Computed values

1. MgGeO₃ ilmenite, Cl interstitial defect (Clᵢ): the study of a defect (r2SCAN, against HSE06's band edges) defect's formation energy in mid-gap, under the growth that favours it 7.70 eV, mid-gap cost of interstitial Cl from its element 6.50 eV
2. Ba₂HfO₄ (space group I4/mmm, no. 139), N substitutional on O (NO): the study of a defect (r2SCAN, against HSE06's band edges) defect's formation energy in mid-gap, under the growth that favours it 1.17 eV
3. Mg₂ZnTe₃ (space group Cc, no. 9), Sb substitutional on Te (SbTe): the study of a defect (r2SCAN+rVV10, against HSE06's band edges, with one trapped carrier's self-interaction removed) defect's formation energy in mid-gap, under the growth that favours it 0.64 eV
4. LiAlSi₂As₄ (space group I4̄, no. 82), Mg substitutional on Li (MgLi): the study of a defect (r2SCAN, against HSE06's band edges) defect's formation energy in mid-gap, under the growth that favours it 0.34 eV
5. wurtzite InN, H interstitial defect (Hᵢ): the study of a defect (r2SCAN, against HSE06's band edges) defect's formation energy in mid-gap, under the growth that favours it 0.22 eV
6. NiAs-type MgS (space group P6₃/mmc, no. 194), N substitutional on S (NS): the study of a defect (r2SCAN, against HSE06's band edges) defect's formation energy in mid-gap, under the growth that favours it 1.18 eV
7. Ga2S3 (space group Cmc21), P on S's site: the study of a defect (r2SCAN, against HSE06's band edges) defect's formation energy in mid-gap, under the growth that favours it 0.80 eV
8. Ag₃AsS₄ (space group Pmn2₁, no. 31), P substitutional on S (PS): the study of a defect (r2SCAN, against HSE06's band edges) defect's formation energy in mid-gap, under the growth that favours it 2.14 eV
9. Li₃CuHgZnSnSiS₈ (space group P2, no. 3), Sn-on-Zn antisite (SnZn): the study of a defect (r2SCAN, against HSE06's band edges) defect's formation energy in mid-gap, under the growth that favours it 1.17 eV
10. Mg₆AsPN₂ (space group Imm2, no. 44), Se substitutional on As (SeAs): the study of a defect (r2SCAN+rVV10, against HSE06's band edges) defect's formation energy in mid-gap, under the growth that favours it -0.06 eV
11. KCuZnTiS₄ (space group Ama2, no. 40), P substitutional on S (PS): the study of a defect (r2SCAN, against HSE06's band edges, with one trapped carrier's self-interaction removed) defect's formation energy in mid-gap, under the growth that favours it 1.80 eV
12. Ag₂BeSiTe₄ (space group I4̄, no. 82), H interstitial defect (Hᵢ): the study of a defect (r2SCAN, against HSE06's band edges) defect's formation energy in mid-gap, under the growth that favours it 1.64 eV
13. SnWO₄ (space group P2₁/c, no. 14), N substitutional on O (NO): the study of a defect (r2SCAN+rVV10, against HSE06's band edges) defect's formation energy in mid-gap, under the growth that favours it 1.41 eV
14. Ga₉As₈N (space group P1, no. 1), H interstitial defect (Hᵢ): the study of a defect (r2SCAN, against HSE06's band edges) defect's formation energy in mid-gap, under the growth that favours it 0.29 eV
15. KTl₃Cl₄ (space group Im3̄m, no. 229), S substitutional on Cl (SCl): the study of a defect (r2SCAN+rVV10, against HSE06's band edges, with one trapped carrier's self-interaction removed) defect's formation energy in mid-gap, under the growth that favours it 0.52 eV
16. ZnGaAlO4 (space group Imma), interstitial Au: the study of a defect (r2SCAN, against HSE06's band edges) defect's formation energy in mid-gap, under the growth that favours it 5.70 eV, mid-gap cost of interstitial Au from its element 5.70 eV
17. MgGa₂SeS₃ (space group Pnma, no. 62), P substitutional on S (PS): the study of a defect (r2SCAN, against HSE06's band edges) defect's formation energy in mid-gap, under the growth that favours it 1.12 eV
18. Cs₃AsO (space group Cm, no. 8), H interstitial defect (Hᵢ): the study of a defect (r2SCAN, against HSE06's band edges) defect's formation energy in mid-gap, under the growth that favours it 0.52 eV
19. IrAsTe (space group P2₁3, no. 198), H interstitial defect (Hᵢ): the study of a defect (r2SCAN+rVV10, against HSE06's band edges) defect's formation energy in mid-gap, under the growth that favours it 1.38 eV
20. Y₃ZnPO₃F₂ (space group P4/nmm, no. 129), H interstitial defect (Hᵢ): the study of a defect (r2SCAN, against HSE06's band edges) defect's formation energy in mid-gap, under the growth that favours it 1.94 eV
21. Ca₄HfZr₃S₁₂ (space group R3, no. 146), P substitutional on S (PS): the study of a defect (r2SCAN, against HSE06's band edges) defect's formation energy in mid-gap, under the growth that favours it 1.85 eV
22. BeAl₂O₄ (space group Fd3̄m, no. 227), F interstitial defect (Fᵢ): the study of a defect (r2SCAN, against HSE06's band edges) defect's formation energy in mid-gap, under the growth that favours it 4.14 eV, mid-gap cost of interstitial F from its element 1.19 eV
23. Ca₃Al₃Ge₂TaO₁₄ (space group P321, no. 150), H interstitial defect (Hᵢ): the study of a defect (r2SCAN, against HSE06's band edges) defect's formation energy in mid-gap, under the growth that favours it 0.57 eV
24. SrLaAl₂O₅F (space group Cmcm, no. 63), Cu interstitial defect (Cuᵢ): the study of a defect (r2SCAN, against HSE06's band edges) defect's formation energy in mid-gap, under the growth that favours it 4.85 eV, mid-gap cost of interstitial Cu from its element 4.85 eV